## one W atom on defective free-standing monolayer 1H-MoS2 (a single V_S in the upper face) under 6% biaxial tension, adsorbed from above
r2SCAN+rVV10 results
Bader charge on the W atom: 0.73 e
local magnetic moment on the W atom from Hirshfeld partitioning: 0.00 μB
net spin moment: 0 μB
shortest tungsten–sulfur distance: 2.37 angstrom
shortest tungsten–molybdenum distance: 2.46 angstrom

## amorphous WO3 with 4.1 OH per nm² (a model of tungsten's native oxide), bis(tert-butylimido)bis(dimethylamido)molybdenum adsorbed, 1.46 nm² cell
transition-state theory on r2SCAN+rVV10 results
remark: not checked against measurements; one patch of a glass that a learned potential made
Arrhenius desorption activation energy of the intact molecule at 250 °C: 1.39 eV
log10 of the frequency factor for molecular desorption in s⁻¹ at 250 °C: 21.8
decadic logarithm of the molecular desorption rate constant in s⁻¹ at 150 °C: 5.2
decadic logarithm of the molecular desorption rate constant in s⁻¹ at 250 °C: 8.4
decadic logarithm of the molecular desorption rate constant in s⁻¹ at 350 °C: 10.5
decadic logarithm of the molecular desorption rate constant in s⁻¹ at 450 °C: 12.0